## magnesium tin arsenide (MgSnAs2) (space group #160)
SevenNet-l3i5 (machine-learned potential) results
lowest optical phonon at the zone centre (negative if imaginary): 50.55 cm⁻¹